With r2SCAN, we obtain for Ti$_{2}$NH in I4$_{1}$/amd an energy of formation of -1.21 eV/atom.
With HSE06, we obtain for InPaO$_{4}$ in I4$_{1}$/a a calculated least direct gap of 4.68 eV and a calculated band gap with spin-orbit coupling of 4.55 eV.
With r2SCAN, we obtain for Sc$_{14}$ThN$_{15}$ in I4/m a shear modulus of 149 GPa and a Young's modulus of 359 GPa.
With r2SCAN+U, we obtain for TiGeO$_{4}$ in Pmma a density of 4.66 g/cm³ and an energy above competing phases of 53 meV/atom.
Calculations on TiV4O12 in R-3 with r2SCAN yield a static permittivity that screens a point charge of 25.5.
With r2SCAN, we obtain for Y$_{2}$CoCuGa$_{2}$ in Pmc2$_{1}$ a largest atomic moment of 1.61 μB, a magnetisation of 0.00 T, a size of the spin polarisation at Fermi level of 0.00 % and a lead of parallel spins over the best other order of -71 meV per magnetic atom.
Calculations on LaCeN$_{2}$ in R$\bar{3}$m with r2SCAN (remark: the magnetic order is undecided) yield a net moment of 0.00 μB/atom.
With RPBE, we obtain for a (1 1 1)-oriented surface of ScGa$_{2}$Al in P4/mmm (slab: large) an adsorption energy of H by RPBE of -0.17 eV, an adsorption energy of CO by RPBE of -0.76 eV and an adsorption energy of H less that of CO by RPBE of 0.60 eV.
With r2SCAN+rVV10, we obtain for Hf2GaAs3 in P-4m2 a volume of 18.3 Å³/atom.
With r2SCAN+rVV10, we obtain for a (2 1 1)-oriented surface of ordered chalcopyrite zinc tin phosphide a surface energy of 0.99 J/m2.
Calculations on TcIn$_{14}$Al$_{16}$SnSb$_{32}$ in P$\bar{4}$2m with r2SCAN+rVV10 yield a calculated band gap of 0.00 eV.
Calculations on V2O5 in C2/m with r2SCAN+D4 yield a bulk modulus of 73 GPa. Experiment gives V2O5 (Pmmn) a bulk modulus of 50 GPa.
Calculations on Ti$_{7}$C$_{4}$Bi$_{3}$ in Immm with r2SCAN+rVV10 yield an energy of formation of -0.71 eV/atom.
With r2SCAN+rVV10, we obtain for RbKSn$_{2}$O$_{3}$ in R$\bar{3}$m a bulk modulus of 35 GPa.
Calculations on Ag$_{5}$CuV$_{2}$O$_{8}$ in P1 with r2SCAN yield a density of 6.23 g/cm³, an energy above competing phases of 21 meV/atom and a cohesive energy of 4.43 eV/atom.
With r2SCAN, we obtain for a (0 0 1)-oriented surface of PbCu$_{2}$O$_{2}$ in C2/c a surface energy of 0.68 J/m2.
Calculations on substitutional Te on the I site in KSr$_{4}$P$_{2}$I$_{3}$ in P$\bar{3}$m1 with r2SCAN, against HSE06's band edges yield a defect's deepest level, from the nearer band edge of 0.53 eV, a defect's acceptor level, above the valence-band top of 0.53 eV and a defect's classical barrier to capture of 1.95 eV.
With r2SCAN+rVV10, we obtain for Ge2NbOF7 in P21 a depth of the self-trapped hole's level of 2.93 eV and a hole self-trapping energy of 1.36 eV.
With r2SCAN+rVV10, we obtain for a neutral Se vacancy in Ca$_{4}$LaAsSe$_{4}$ in I4/m a change of the net moment by a vacancy of 0.00 μB.
Calculations on NaMo2(PO4)3 in R-3c with HSE06 yield a calculated band gap of 1.86 eV.
With r2SCAN, we obtain for La$_{3}$ThTi$_{2}$V$_{2}$O$_{12}$ in P1 a volume of 12.4 Å³/atom.
With PBEsol, we obtain for BaLaZr$_{3}$Os$_{2}$SnS in P4/nmm a volume of 24.3 Å³/atom.
With r2SCAN+rVV10, we obtain for GdHg$_{8}$P$_{15}$ in P3m1 an energy of formation of -0.02 eV/atom.
With r2SCAN, we obtain for Eu$_{3}$F$_{7}$ in P6$_{3}$/m (remark: the magnetic order is undecided) a largest atomic moment of 6.48 μB, a magnetisation of 1.38 T, a size of the spin polarisation at Fermi level of 100 % and a lead of parallel spins over the best other order of 1 meV per magnetic atom.
With r2SCAN, we obtain for a (1 3 1)-oriented surface of Hf$_{3}$GeN in Cmcm a work function of 3.78 eV.
With r2SCAN, we obtain for NaW3C2N2 in R3m a density of 12.14 g/cm³, an energy above competing phases of 32 meV/atom, a cohesive energy of 6.58 eV/atom and a states at Fermi level of 0.30 per eV per atom.
With HSE06, we obtain for Mg$_{4}$N$_{2}$S in R$\bar{3}$m a calculated band gap of 1.66 eV.
Calculations on NbWRe$_{2}$ in Fm$\bar{3}$m with r2SCAN yield a volume of 15.8 Å³/atom.
With r2SCAN, we obtain for Zr8Si2C7 in R-3m an energy of formation of -0.83 eV/atom.
With r2SCAN+U, we obtain for Ge$_{2}$VO$_{6}$ in P4$_{2}$/mnm a density of 5.69 g/cm³ and an energy above competing phases of -5 meV/atom.
Calculations on Sr6Mn2TiGe3O18 in Pmmm with r2SCAN yield an energy of formation of -2.66 eV/atom.
With r2SCAN, we obtain for C40 niobium digermanide an energy of formation of -0.33 eV/atom. Experimentally, NbGe2 (P6222) has a formation enthalpy of -87.1 kJ/mol (hexagonal, 298 K, derived from disproportionation temperature and thermodynamic data).